Dy$_2$O$_2$Se in P$\bar{3}$m1
functional: r2SCAN
remark: 4f levels left out
computed band gap: 2.52 eV

CsSeS in P-1
functional: r2SCAN+rVV10
computed band gap: 0.93 eV

ZnAuF$_7$ in Imma
functional: HSE06
computed band gap: 3.19 eV

SnS in Pca21
functional: r2SCAN+rVV10
computed band gap: 0.82 eV
measured: SnS (orthorhombic, Pnma): band gap 1.08 eV